First-principles data

1. Hf2PtNi (Amm2): MS0 theoretical E$_{gap}$ 0.00 eV
2. Rb$_2$LaScS$_4$ (P$\bar{3}$m1): optB88-vdW theoretical E$_{gap}$ 1.99 eV
3. Ba$_3$MgO$_4$ (Pm$\bar{3}$m): hybrid DFT (HSE06) theoretical E$_{gap}$ 1.77 eV
4. Ag$_2$Ga$_2$STe$_3$ (C2), under 4.5 GPa: hybrid DFT (HSE06) theoretical E$_{gap}$ 1.70 eV
5. Ta$_3$As (Pm$\bar{3}$n): revTPSS theoretical E$_{gap}$ 0.00 eV
6. BaPbF$_6$ (R$\bar{3}$), applied [1$\bar{1}$00]–[0001] shear of +4.5%: HSE12s theoretical E$_{gap}$ 5.75 eV
7. NdPt2 (Fd-3m): DFT (r2SCAN) theoretical E$_{gap}$ 0.00 eV
8. Ba2SnOS3 (Immm): hybrid DFT (HSE06) theoretical E$_{gap}$ 1.67 eV